Computed values

formula & space group & functional & result \\
\hline
Cs2KLuCl6 & Fm-3m & PBE & density 3.23 g/cm³; energy above competing phases -3 meV/atom; cohesive energy 3.69 eV/atom \\
YHf$_{2}$O$_{5}$F & #7 & r2SCAN & density 8.54 g/cm³; energy above competing phases 52 meV/atom; cohesive energy 7.43 eV/atom \\
LaRhSb & #62 & r2SCAN & density 8.56 g/cm³; energy above competing phases -13 meV/atom; cohesive energy 5.07 eV/atom; states at Fermi level 0.751 per eV per atom \\
CsAuO2 & Cmcm & r2SCAN+rVV10 & density 6.35 g/cm³; energy above competing phases -78 meV/atom; cohesive energy 3.48 eV/atom \\